First-principles data

r2SCAN+rVV10 predicts that In4AsP3 (space group Amm2) has a shear modulus μ of 32 GPa and a Young modulus of 84 GPa.
r2SCAN meta-GGA gives titanium tin oxide (TiSnO4) (space group Cmm2, orthorhombic) a total magnetic moment per atom of 0.00 μB per atom.
perturbation theory (r2SCAN) gives magnesium cadmium telluride (Mg2CdTe3) (space group Imm2, orthorhombic) (temperature: 600, bands: hse06, carriers: electrons, doping: 19) a high-frequency dielectric constant ε∞ used in the AMSET calculation of 5.6.
r2SCAN meta-GGA predicts that Na3Ba2Si2 (space group Cmmm) has a mass per unit volume of 2.62 g/cm3, an energy relative to the most stable decomposition products of 28 meV/atom, a cohesive energy per atom of 2.65 eV atom⁻¹ and a DOS(EF) of 0.51 per eV per atom.
HSE06 hybrid DFT predicts that vanadium molybdenum oxide (VMo2O6) (space group P4_2/mnm, tetragonal) has an E_f of -2.12 eV atom⁻¹.
r2SCAN+U predicts that K2Mn3(HPO3)4 (space group R-3m, rhombohedral) has an E_f of -2.03 eV atom⁻¹.
r2SCAN meta-GGA gives zirconium molybdenum nitride (ZrMoN) (space group P4/nmm, tetragonal) a total magnetic moment per atom of 0.00 μB per atom.
strained cells' levels (r2SCAN, without spin-orbit coupling) predicts that AlTe (space group P63/mmc) has a deformation potential Ξ of the conduction band of 3.9 eV.
r2SCAN meta-GGA gives BaGe2P2 (space group P4_2mc, tetragonal) a mass per unit volume of 4.57 g/cm3, an energy relative to the most stable decomposition products of -21 meV/atom and a cohesive energy per atom of 3.94 eV atom⁻¹. As measured, BaGe2P2 (P42mc) has a density of 4.6 g/cm³ (single crystal, measured density).
r2SCAN meta-GGA predicts that calcium gallium telluride (CaGa2Te4) (space group Cccm, orthorhombic) has a shear modulus μ of 16 GPa and a Young modulus of 40 GPa.
r2SCAN+rVV10 gives barium aluminum phosphide (Ba3Al3P5) (space group R-3c, rhombohedral) a mass per unit volume of 3.62 g/cm3, an energy relative to the most stable decomposition products of -13 meV/atom and a cohesive energy per atom of 4.36 eV atom⁻¹. Measurements on it find a density of 3.624 g/cm³ (rhombohedral, 200 K, X-ray density).
r2SCAN meta-GGA gives La3HgO2 (space group Immm) a bulk modulus K of 83 GPa.